Simulation summary

gaseous SiMe2(CF3), name: dimethyl(trifluoromethyl)silicon
functional: ωB97M-V without VV10//ωB97X-D3(BJ)
molecular dipole moment: 3.05 D

gaseous NbF2
functional: PBE0-D3(BJ)
dipole moment μ: 0.55 D
E_HOMO: -6.04 eV
theoretical energy difference between the LUMO and the HOMO: 3.86 eV
zero-point vibrational energy: 8.4 kJ mol⁻¹
standard molar entropy at 298 K: 285 J/(mol K)
strongest infrared absorption peak, harmonic wavenumber: 680 cm-1

gaseous AlH(CH3)Cl
functional: ωB97X-D3(BJ)
molecular dipole moment: 1.95 D

gaseous Y(MeCp), name: (methylcyclopentadienyl)yttrium
functional: ωB97M-V without VV10//ωB97X-D3(BJ)
remark: a ground state's spin is unsure
molecular dipole moment: 1.29 D

gaseous Rh(acac)(C4H6), name: (acetylacetonato)(butadiene)rhodium
functional: ωB97M-V without VV10//ωB97X-D3(BJ)
molecular dipole moment: 0.91 D

gaseous Fe(triaz)3, triaz: 1,3-diisopropyltriazenido
functional: PBE0-D3(BJ)
remark: a ground state's spin is unsure
dipole moment μ: 0.20 D
E_HOMO: -5.70 eV
theoretical energy difference between the LUMO and the HOMO: 4.36 eV
zero-point vibrational energy: 1621.3 kJ mol⁻¹
standard molar entropy at 298 K: 860 J/(mol K)
strongest infrared absorption peak, harmonic wavenumber: 1425 cm-1

gaseous MoI5
functional: PBE0-D3(BJ)
dipole moment μ: 2.00 D
E_HOMO: -6.62 eV
theoretical energy difference between the LUMO and the HOMO: 1.94 eV
zero-point vibrational energy: 9.2 kJ mol⁻¹
standard molar entropy at 298 K: 482 J/(mol K)
strongest infrared absorption peak, harmonic wavenumber: 240 cm-1

gaseous Si(OMe)3(O2CH), name: (formato)trimethoxysilane
functional: ωB97M-V without VV10//ωB97X-D3(BJ)
molecular dipole moment: 1.58 D

isolated system of one neutral nitrogen atom and one neutral xenon atom, lowest electronic state found, positive when Xe carries the partial positive charge
functional: scalar-relativistic r2SCAN
permanent dipole moment (PDM) at R = 1.8 Å: 3.47 D
permanent dipole moment (PDM) at R = 2 Å: 3.46 D
permanent dipole moment (PDM) at R = 2.2 Å: 1.12 D
permanent dipole moment (PDM) at R = 2.4 Å: 0.88 D
permanent dipole moment (PDM) at R = 2.6 Å: 0.62 D
permanent dipole moment (PDM) at R = 2.8 Å: 0.40 D

gaseous Ti(O)H, name: hydridooxotitanium
functional: ωB97M-V without VV10//ωB97X-D3(BJ)
molecular dipole moment: 5.14 D

isolated system of one neutral selenium atom and one neutral lutetium atom, lowest electronic state found, positive when Lu carries the partial positive charge
functional: scalar-relativistic r2SCAN
permanent dipole moment (PDM) at R = 0.35 Å: -1.28 D
permanent dipole moment (PDM) at R = 0.4 Å: -0.62 D
permanent dipole moment (PDM) at R = 0.45 Å: -0.10 D
permanent dipole moment (PDM) at R = 0.5 Å: 0.61 D
permanent dipole moment (PDM) at R = 0.6 Å: 3.18 D
permanent dipole moment (PDM) at R = 0.7 Å: 3.11 D

gaseous HfI2
functional: PBE0-D3(BJ)
dipole moment μ: 0.00 D
E_HOMO: -6.06 eV
theoretical energy difference between the LUMO and the HOMO: 3.47 eV
zero-point vibrational energy: 2.5 kJ mol⁻¹
standard molar entropy at 298 K: 328 J/(mol K)
strongest infrared absorption peak, harmonic wavenumber: 222 cm-1

gaseous Ti(CH2SiH2CH2SiH2Cl)Cl3
functional: ωB97X-D3(BJ)
molecular dipole moment: 1.79 D

isolated system of one neutral calcium atom and one neutral arsenic atom, lowest electronic state found, positive when As carries the partial positive charge
functional: scalar-relativistic r2SCAN
permanent dipole moment (PDM) at R = 1.1 Å: -4.30 D
permanent dipole moment (PDM) at R = 1.2 Å: -0.69 D
permanent dipole moment (PDM) at R = 1.3 Å: -0.89 D
permanent dipole moment (PDM) at R = 1.4 Å: -0.74 D
permanent dipole moment (PDM) at R = 1.5 Å: -0.33 D
permanent dipole moment (PDM) at R = 1.6 Å: -1.85 D

gaseous WF5
functional: PBE0-D3(BJ)
dipole moment μ: 0.73 D
E_HOMO: -6.92 eV
theoretical energy difference between the LUMO and the HOMO: 3.11 eV
zero-point vibrational energy: 27.9 kJ mol⁻¹
standard molar entropy at 298 K: 373 J/(mol K)
strongest infrared absorption peak, harmonic wavenumber: 663 cm-1

gaseous XeF2
functional: PBE0-D3(BJ)
dipole moment μ: 0.00 D
E_HOMO: -9.86 eV
theoretical energy difference between the LUMO and the HOMO: 6.95 eV
zero-point vibrational energy: 9.2 kJ mol⁻¹
standard molar entropy at 298 K: 259 J/(mol K)
strongest infrared absorption peak, harmonic wavenumber: 568 cm-1

gaseous HfCl2Br2, name: dibromodichlorohafnium
functional: ωB97M-V without VV10//ωB97X-D3(BJ)
molecular dipole moment: 0.13 D

gaseous RhMeCl2, name: dichloro(methyl)rhodium
functional: ωB97M-V without VV10//ωB97X-D3(BJ)
remark: a ground state's spin is unsure
molecular dipole moment: 1.48 D

gaseous Ta(SiHCl2)Cl4
functional: ωB97X-D3(BJ)
molecular dipole moment: 1.02 D

isolated system of one neutral beryllium atom and one neutral bismuth atom, lowest electronic state found, positive when Bi carries the partial positive charge
functional: scalar-relativistic r2SCAN
permanent dipole moment (PDM) at R = 1 Å: 0.71 D
permanent dipole moment (PDM) at R = 1.1 Å: 0.71 D
permanent dipole moment (PDM) at R = 1.2 Å: 0.46 D
permanent dipole moment (PDM) at R = 1.3 Å: 0.02 D
permanent dipole moment (PDM) at R = 1.4 Å: -0.52 D
permanent dipole moment (PDM) at R = 1.5 Å: -0.90 D

gaseous CuI
functional: ωB97X-D3(BJ)
molecular dipole moment: 5.15 D

gaseous GaBr3, the monomer of Ga2Br6, from the crystal with space group P21/c, 2 formula units per primitive cell
functional: rev-vdW-DF2
molecular dipole moment: 0.00 D
lowest harmonic vibrational frequency: 78 cm-1

gaseous MoO(OH)F2I
functional: ωB97X-D3(BJ)
molecular dipole moment: 2.67 D

gaseous AsHCl2
functional: PBE0-D3(BJ)
dipole moment μ: 1.92 D
E_HOMO: -8.11 eV
theoretical energy difference between the LUMO and the HOMO: 6.33 eV
zero-point vibrational energy: 27.8 kJ mol⁻¹
standard molar entropy at 298 K: 304 J/(mol K)
strongest infrared absorption peak, harmonic wavenumber: 397 cm-1